[anisotropic Eliashberg theory in PBEsol] Zr6N (P-31m): Tc (aniso. Eliashberg) = 7.7 K
[r2SCAN+rVV10] WSeBr4 (I4): cell volume per atom = 31.3 Å3/atom